## In3Ga2P2Sb3 (space group C2), -1.6% biaxial strain in the (010) plane
MACE-MPA-0 (machine-learned potential) results
strain-induced change in total energy: 2.963 meV per atom
⟨σ∥⟩ (tension positive): -1.023 GPa

## yttrium scandium aluminum nitride YScAl2N4 (space group No. 160), -2.4% biaxial strain in the (10-10) plane
r2SCAN meta-GGA results
strain-induced change in total energy: 18.59 meV per atom
⟨σ∥⟩ (tension positive): -11.88 GPa